First-principles data

RPBE gives w-BN (space group P63mc) a lowest zone-center optical phonon frequency (negative if imaginary) of 473.6 cm^-1.